compound  symmetry  system  theory  volume per atom [Å³ per atom]
Ti2HfBa3O9  #99  ε_[001] = -3%, uniaxial  MACE-MPA-0 (machine-learned potential)  14